First-principles data

[r2SCAN] a-InGaZnO4 at a low density of 4.75 g/cm³, Zn atom (bonded to 4 O; 3.54 Å from the defect) at an O vacancy (charge 0; the missing O was bonded to 1 In and 2 Ga; nearest metals Ga at 1.5 Å, In at 1.9 Å, Ga at 2.7 Å, Zn at 3.2 Å and Zn at 3.3 Å) (remark: such values missed their lab check; a learned potential made the glass): ⁶⁷Zn C_Q = 46.0 MHz, EFG asymmetry parameter η = 0.49